tetragonal HfZr₃O₈ [No. 111] was studied in MACE-MPA-0 (machine-learned potential), where its total-energy difference E − E(ordered Amm2) equals -0.195 meV atom⁻¹. Within DFT (PBEsol), YZr2Ni3Al3 [Ima2] (remark: doubtful: it includes the strain energy of another functional's geometry) is found to have a total-energy difference E − E(ordered Amm2) of -13.75 meV atom⁻¹. triclinic WMoS₃O [No. 1] was studied in DFT (LDA) (remark: doubtful: it includes the strain energy of another functional's geometry), where its total-energy difference E − E(ordered Amm2) equals -69.65 meV atom⁻¹. orthorhombic HfZrS₃O [No. 74] (Imm2 ordering, 36% unlike pairs) was studied in DFT (LDA) (remark: doubtful: it includes the strain energy of another functional's geometry), where its total-energy difference E − E(ordered Amm2) equals 33.82 meV atom⁻¹. KLaTi2O6 [P4/mmm] was studied in DFT (PBEsol) (remark: doubtful: it includes the strain energy of another functional's geometry), where its total-energy difference E − E(ordered Amm2) equals 17.96 meV atom⁻¹. Within DFT (PBEsol), In4Al2B2Sb3As5 [Pm] is found to have a total-energy difference E − E(ordered Amm2) of 11.18 meV atom⁻¹. monoclinic MgCdZn₂O₄ [No. 5] (C2 configuration) was studied in PBE0 (remark: doubtful: it includes the strain energy of another functional's geometry), where its total-energy difference E − E(ordered Amm2) equals -14.77 meV atom⁻¹. Within DFT (LDA), TaNb2N3 [Cmcm] (Cmcm order with 33% unlike pairs) (remark: doubtful: it includes the strain energy of another functional's geometry) is found to have a total-energy difference E − E(ordered Amm2) of -0.456 meV atom⁻¹. tetragonal Sr₂ScNbO₆ [No. 123] was studied in DFT (PBEsol), where its total-energy difference E − E(ordered Amm2) equals 3.456 meV atom⁻¹. orthorhombic PbSi₃C₄ [No. 38] (Pm configuration) was studied in GFN1-xTB (tight binding), where its total-energy difference E − E(ordered Amm2) equals 0.006 meV atom⁻¹. Within DFT (PBEsol), In2Ga2P3Sb [Cmm2] (Ima2 order) is found to have a total-energy difference E − E(ordered Amm2) of -2.502 meV atom⁻¹. Within r²SCAN+rVV10, tetragonal BaSrZr₂O₆ [No. 123] (remark: doubtful: it includes the strain energy of another functional's geometry) is found to have a total-energy difference E − E(ordered Amm2) of 1.028 meV atom⁻¹. hexagonal HfZrRe₂Si₂ [No. 189] was studied in PW91 (remark: doubtful: it includes the strain energy of another functional's geometry), where its total-energy difference E − E(ordered Amm2) equals -0.573 meV atom⁻¹. Within PET-OMat-S (machine-learned potential), tetragonal Ga₄NPAs₂ [No. 111] (Imm2 ordering, 100% unlike pairs) is found to have a total-energy difference E − E(ordered Amm2) of -21.12 meV atom⁻¹. triclinic ScNb₂VB₄ [No. 1] (P1 ordering, 59% unlike pairs) was studied in revPBE (remark: doubtful: it includes the strain energy of another functional's geometry), where its total-energy difference E − E(ordered Amm2) equals -16.02 meV atom⁻¹. orthorhombic BAl₃As₄ [No. 38] (Pm configuration) was studied in GFN1-xTB (tight binding), where its total-energy difference E − E(ordered Amm2) equals 0.000 meV atom⁻¹.